Calculations on CdTl4Sb4Te in R3m (on the lattice of CdTl4Sb4Se) with DFT (PBEsol) yield a lowest optical phonon at the zone centre (negative if imaginary) of 16.48 cm⁻¹.
With hybrid DFT (HSE06), we obtain for Y2RuAl in P4/mmm a density of states within about 0.2 eV of the Fermi level of 0.363 states/eV per atom, a mean Fermi velocity of 5.792 10⁵ m/s, a shear modulus (Hill average) of 51.12 GPa, a Young's modulus (Hill average) of 128.1 GPa, an elastic constant C11 of 165.3 GPa and an elastic constant C12 of 51.35 GPa.
With hybrid DFT (HSE06), we obtain for Zn2TiSnO6 in R3 a density of 6.108 g/cm³, a mean distance to the nearest neighbour of 1.952 Å, a lattice constant a of 5.178 Å, a lattice constant c of 13.81 Å and a mean distance from the Sn site to its 6 nearest neighbours of 2.063 Å.
With PET-OMAD-S (machine-learned potential), we obtain for Sb3Te2 in R-3m (remark: doubtful: it relaxed to a cell whose proportions differ from the given one's by over 8%) a lowest optical phonon at the zone centre (negative if imaginary) of 47.91 cm⁻¹.